ScPtGa (space group P-62m); DFT (PBEsol); bulk modulus B: 137 GPa
Y2ScInN4 (space group P4/mmm), biaxial ε∥ = +3%, (001) plane; hybrid DFT (HSE06); volume per atom: 14 Å3/atom
Sn3S5Se (space group P31m), +0.75% biaxial strain in the (0001) plane; HLE17; calculated band-gap energy: 1.6 eV
La2Ir2Ni (space group Immm), biaxial ε∥ = +4.5%, (001) plane; PET-OMat-S (machine-learned potential); elastic strain energy: 47.56 meV per atom; avg. in-plane stress (+ = tension): 7.430 GPa